First-principles data

## clean Ru(0001), reaction Hf(OiPr)4 → Hf(OiPr)3* + OiPr* (Hf(OiPr)4 = tetraisopropoxohafnium) at a full inhibitor layer of butanethiol (bound by BuSH → C4H9S* + ½ H2; 5.7 per nm²), at a gas pressure of 10 Pa, in a 1.57 nm² simulation cell
transition-state theory on optB88-vdW//r²SCAN+rVV10 results
remark: not checked against measurements; a surface atom is drawn up, over an unknown barrier; from a constrained structure, not a true saddle; its electronic state is in doubt; with estimated vibrations
log10(k/s⁻¹) from the adsorbed state at 250 °C: -65.6

## amorphous-phase Zr$_2$Al$_2$O$_7$, reaction Al-O + H2O → Al-OH + H-O of one molecule with one Al-O bond, one typical site, d(Al–O) = 2.08 Å, ∠Al–O–X = 91°, 94° and 109° to this bond, attacked Al coordination 5 O, leaving O coordination 2 Al + 2 Zr
PBE0-D3(BJ) on r²SCAN+rVV10 geometries results
remark: barely checked against measurements; a learned potential made the glass; other bonds change too; probably about 0.2 eV too low, to judge by coupled cluster on molecules; the search is unsure in glasses with a metal
E(TS) − E(free molecule) − E(empty glass): 1.56 eV
E$_{TS}$ − E(lowest state of the molecule beside the bond): 0.62 eV

## ruthenium monoaluminide [Pm-3m], aluminum antisite on the ruthenium site paired with ruthenium interstitial, minimum-energy arrangement from the configurations searched
RPBE + dilute-defect thermodynamics results
remark: not checked against measurements; uses lower magnetic states in which it wasn't relaxed
effective defect formation energy E$_f$,eff from the local Arrhenius slope of concentration at 300 °C, stoichiometric compound: 5.05 eV
effective formation energy at 300 °C with 0.2 at.% excess Al: 4.52 eV
effective formation energy at 300 °C with 0.2 at.% excess Ru: 5.58 eV

## one Bi atom on suspended single-layer 1T-PtSe$_2$ with a closest-spaced pair of V_Se, one per face, adsorbed state, 46-atom supercell of the sheet
r²SCAN+rVV10 results
ε$_{HOMO}$ relative to E$_{vac}$ on the atom's side: -5.45 eV
bottom empty electronic level, measured from the vacuum level on the side where the atom sits: -5.14 eV